First-principles data

r2SCAN predicts that the intermetallic CoAu8(100) surface [No. 139] (thickness t = 13.0 Å) (remark: not the ground state) has a theoretical band gap E_g of 0.00 eV.
LDA gives the ordered Si1.5Ge0.5C(100) surface [No. 31] (thickness t = 6.2 Å) an E_vac − E_VBM of 4.94 eV.
HSE06 gives intermetallic Fe5PtPd4 [No. 123] a theoretical band gap E_g of 0.00 eV.
r2SCAN predicts that Ge_As in Ti4N2AsSb [No. 187] (sublattice concentration 1/4) has a substitution energy of 0.92 eV.
HSE06 predicts that ordered AlP0.625As0.375 [No. 8] has a ΔE_f of -0.69 eV/atom.
r2SCAN gives the intermetallic TiNi3Al4(100) surface [No. 139] (thickness t = 5.8 Å) a mean NN distance of 2.453 Å, a z_max − z_min of the slab's atomic positions of 4.037 Å and a shortest interatomic distance of 2.368 Å.
r2SCAN+D3(BJ) predicts that a free-standing 2D crystal of SrS2O6 [No. 146] (2-layer-thick film) has an E_vac − E_CBM of 2.07 eV.
r2SCAN gives neutral Li_i in In2Ga3As4Sb [No. 119] (30-atom host supercell, chemical potentials taken from the elemental phases) a formation energy E_f of 0.12 eV.
r2SCAN predicts that Zr2TaSiC4 [No. 156] has a unit-cell parameter a of 3.406 Å, a unit-cell edge length c of 11.39 Å, a mass density of 6.378 g/cc, a mean NN distance of 2.040 Å and a shortest interatomic distance of 1.969 Å.
HSE06 gives the (001) facet of lanthanum gold sulfide LaAuS2 [No. 51] (thickness t = 5.8 Å) an E_vac − E_CBM of 2.98 eV.
HSE06 gives N_Ge (site 3 of 6) in Sn3Ge3Si [No. 8] (8.33% N-doped) an electronic DOS in a window of about ±0.4 eV centered on the Fermi energy of 0.151 states/eV per atom.
optB86b-vdW predicts that the (001) surface of YAgS2 [P-421m] (16.3 Å film) (remark: doubtful: it includes the strain energy of another functional's geometry) has a surface energy per unit area of 0.74 J/m^2.
r2SCAN predicts that neutral Cr_Sc in Sc2Cr2CSi2 [No. 12] (28-atom host supercell, chemical potentials taken from the elemental phases) (remark: doubtful) has a formation energy E_f of 2.77 eV.
r2SCAN gives the intermetallic Au4Al3(110) surface [No. 139] (thickness t = 4.9 Å) a mean NN distance of 2.611 Å, a z_max − z_min of the slab's atomic positions of 2.681 Å and a shortest interatomic distance of 2.577 Å.
r2SCAN predicts that Sn_As in Zn3AsCl3 [No. 6] (sublattice concentration 1/4) has a unit-cell parameter a of 6.714 Å, a lattice constant b of 3.938 Å, a unit-cell edge length c of 6.943 Å, an avg. dopant–NN distance (4 neighbors) of 2.527 Å and a change in cell volume per atom of 3.257 %.
r2SCAN+D3(BJ) gives a vanadium-for-tantalum substitution in tantalum sulfide TaS2 [No. 166] (sublattice concentration 1/8) an electronic DOS in a window of about ±0.4 eV centered on the Fermi energy of 0.436 states/eV per atom, a near-E_F spin polarization of 15.79 % and a largest local spin magnetic moment μ_spin of 1.955 μB.
r2SCAN predicts that Ta_Sn (5-fold site) in ZrSnS2Se2 [No. 8] (sublattice concentration 1/4) has a substitution energy of -1.95 eV.
PBEsol gives intermetallic Ti7Cr6 [No. 166] an electronic DOS in a window of about ±0.4 eV centered on the Fermi energy of 1.183 states/eV per atom, a VRH shear modulus G of 42.92 GPa, a Young's modulus E in the Hill approximation of 118.9 GPa, a C11 of 252.3 GPa, a C12 of 164.2 GPa and a C13 of 120.5 GPa.
HSE06 gives the yttrium copper silver selenide Y2CuAgSe4 [No. 6] an alloy formation enthalpy from the P3m1 parent compounds YCuSe2 and YAgSe2 of 8.665 meV/atom.
PBEsol predicts that the strontium calcium tungsten oxide SrCaW2O8 [No. 3] has a VRH shear modulus G of 37.30 GPa, a Young's modulus E in the Hill approximation of 97.23 GPa, a maximum zone-centre phonon frequency ω_max of the modelled cell of 892.7 1/cm, an alloy formation enthalpy from the P2/c parent compounds SrWO4 and CaWO4 of 8.156 meV/atom, a Hill-averaged Poisson ratio of 0.303 and a longitudinal wave velocity of the polycrystalline aggregate of 4.495 km s⁻¹.
vdW-DF2 gives neutral Rh_Ti in intermetallic Ti6Rh7Al16 [No. 225] (29-atom host supercell, chemical potentials taken from the elemental phases) a formation energy E_f of -0.55 eV.
PBEsol predicts that a (010) film of Cu5Sb (about 8 Å thick, with As for the outermost Sb) (remark: doubtful) has an electronic DOS in a window of about ±0.2 eV centered on the Fermi energy of 0.271 states/eV per atom.
PBEsol predicts that Cd6SSe4Te [No. 5] has a ΔE_f of -0.54 eV/atom.
WC gives the (10-10) surface of Mg2Sc3Pd4 [P-3m1] (7.9 Å film) (remark: doubtful: it includes the strain energy of another functional's geometry) a surface energy per unit area of 1.40 J/m^2.
PBEsol gives Ta4Te5Se [Pm] an electronic DOS in a window of about ±0.4 eV centered on the Fermi energy of 0.428 states/eV per atom.
r2SCAN predicts that Al2Ga2Se4TeS [No. 1] has a hole effective mass (harmonic mean over directions) of 1.590 m_0 and an alloy formation enthalpy from the Pmm2 parent compounds Ga4Se4TeS and Al4Se4TeS of 2.163 meV/atom.
r2SCAN+rVV10 gives intermetallic FeCoPt3Ni4 [No. 8] a total magnetic moment per atom of 1.03 μB per atom.
LDA predicts that the YAsS(010) surface [No. 62] (thickness t = 5.7 Å) has a theoretical band gap E_g of 0.00 eV.
AM05 predicts that the (110) surface of Ti2WAl [Fm-3m] (4.5 Å film) has a work function φ of 3.44 eV.
PBEsol predicts that Ti2MoCo2IrSi3 [No. 6] has a V/N of 13.1 A^3/atom.
PBEsol gives the strontium indium arsenide Sr2InAs2 [No. 36] a theoretical band gap E_g of 0.00 eV.
MS2 gives intermetallic Zr3Co2Ag [No. 123] a theoretical band gap E_g of 0.00 eV.